Task: estimate the HSE06 result for LaIrRhSb2(100) [P4/nmm, #129] (6.8 Å film).
Answer: work function 4.1 eV

Task: estimate the MACE-MPA-0 (machine-learned potential) result for MgRh3In2 [P-3m1, #164].
Answer: formation energy -0.5 eV/atom